Simulation summary

According to DFT-r2SCAN, Ag7Sn (Fm-3m) (+1.5% biaxial strain in the (111) plane) has a near-Fermi-level density of states (DOS, window half-width ≈ 0.2 eV) of 0.249 states/eV per atom, an E_strained − E_unstrained of 4.117 meV/atom and a mean in-plane stress σ_∥ (positive = tensile) of 2.362 GPa.